DFT results

WC predicts that gallium aluminum indium nitride (Ga3AlIn2N6) (P31m) has a hole mass (harmonic mean over directions) of 0.373 m_e and an energy of mixing from GaAlN2 and GaInN2 in the P3m1 structure of -17.18 meV/atom.